{"formula": "clean cubic TaN(100) in a distorted geometry", "case": "surface Ta atom (bonded to 5 N, and to F of the adsorbate; 0.6 Å below the adsorbate-free surface's top heavy atom; one of 3 alike) beside intact adsorbed WF6, coverage 0.65 × 10¹⁴ cm⁻²", "xc": "r2SCAN+rVV10", "remark": "the thin slab distorts; the surface is metastable, as it has a lower form; a lower magnetic state wasn't used; a bond of the surface opens", "distance from Ta to its nearest bonded N neighbour [Å]": 2.17, "length of the longest tantalum–nitrogen bond [Å]": 2.32, "surface–adsorbate Ta–F bond length [Å]": 2.13}